DFT results

With PBEsol with a finer k-mesh on r2SCAN+rVV10 geometries, we obtain for a shorted capacitor of polar (Pca21) Hf0.5Zr0.5O2 (001) between RuAl(110) electrodes (8 cation planes thick, ordered alloy, CsCl-type RuAl strained to fit the film, abrupt single-domain model, polarization counted from cubic fluorite, with 1/2 O added for each outermost cation at its top interface, polarized toward the top interface) (remark: not checked against measurements; includes any change in the interface's reconstruction) an uncorrected change in energy on oxygen uptake by the stoichiometric interface, with O2 at 0 K as reference of -3.71 eV per O added. Calculations on a nearest-neighbor La_Zr–La_Zr pair in monoclinic zirconium dioxide (charge -1, spin 1/2, about C1 symmetry, nucleus: O with 2 Zr at 2.18 Å and 1 La at 2.54 Å, with the most spin) with r2SCAN on HSE06 geometries (remark: this charge is never the stable one; in a test radical the isotropic part was over 25% off the all-electron value) yield an a_iso(¹⁷O) of -89.3 MHz and a ¹⁷O anisotropic hfi parameter (A∥ − a)/2 of -112 MHz. Calculations on an O atom (bonded to 3 Ga; 1.66 Å from the defect) at an O vacancy with one H 3.4 Å away (charge +1; as H on metal; the missing O was bonded to 2 Ga and 1 Zn; the metals nearest to the vacant site are Ga at 1.7 Å, Ga at 2.0 Å, Zn at 2.1 Å, Ga at 3.3 Å and Zn at 3.4 Å) in amorphous Ga-Zn oxide (Ga:Zn = 2:1) with r2SCAN (remark: such values missed their lab check; a learned potential made the glass) yield a ¹⁷O QCC (C_Q) of 7.17 MHz and an EFG asymmetry parameter η of 0.03. With PBEsol ΔSCF on r2SCAN+rVV10 geometries, we obtain for a C atom (bonded to 2 H, N and C; C-N 1.45 Å, C-C 1.53 Å; one of 2 alike) of intact adsorbed SiH2(NEt2)2 on amorphous InGaZnO4 surface at a coverage of 6.9 OH per nm² (coverage 0.43 per nm²) (remark: not checked against measurements; one small patch, and a learned potential made the glass; the surface is metastable, as it has a lower form; at best metastable, as a reacted form is lower; a bond of the surface opens) a shift in C 1s binding energy relative to C bonded to 2 H, N and C in gas-phase SiH2(NEt2)2 (BDEAS) of -0.95 eV. Calculations on CH4 adsorbed on fluorinated anatase TiO2(001), with 4.7 terminal F per nm² (coverage 0.78 per nm², intact) with HSE06-D3//r2SCAN+rVV10 (remark: not checked against measurements; the real surface's reconstruction is left out) yield an adsorption energy, defined as E(adsorbate/surface) − E(surface) − E(free adsorbate) of -0.21 eV. Calculations on an N atom (in a molecule with no bond to the surface; bonded to 2 H and N; accepting an H bond from O; one of 2 alike) of intact adsorbed N2H4 on (OH + H)/Si(100)-(2×1) (one pair per dimer, all OH on one side of the row) (coverage 0.85 per nm²) with r2SCAN on r2SCAN+rVV10 geometries (remark: the surface is metastable, as it has a lower form) yield a ground-state QTAIM charge of N of -0.84 e, a final-state Bader charge of N, including the core-hole charge of -0.97 e, a Bader electrons gained by the adsorbate upon core-hole creation (overestimates the charge transfer) of 0.16 and a spread of the N 1s initial-state shifts across like atoms (highest minus lowest) of 0.08 eV. Calculations on the gas-phase ion-pair formation e⁻ + CrO2(OH)(OtBu) → CrO2(OtBu)⁺ + OH⁻ + e⁻ with ωB97M-V//ωB97X-D3(BJ) (remark: not checked against measurements) yield a thermochemical reaction threshold ΔE(0 K) of 11.13 eV. With r2SCAN ΔSCF on r2SCAN+rVV10 geometries, we obtain for an F atom (bonded to Si of the surface; F-surface Si 1.62 Å) of reacted XeF2 (split into Xe (with no bond to the surface) and 2 × F (on Si)) on bare Si0.5Ge0.5(100), with buckled dimers (p(2×2)) (coverage 0.82 per nm²) (remark: its lab check passed, but had no case like this; one random arrangement of the alloy; other products may be lower) a F 1s binding energy (referenced to the vacuum level of the adsorbate-free surface, calibrated to one measured line) of 690.06 eV.